Calculated properties

compound & space group & case & theory & volume [Å³/atom] \\
\hline
CaY₂Ta₂O₉ & I4/mmm & pressure: 4 GPa & MACE-MPA-0 (machine-learned potential) & 13.3 \\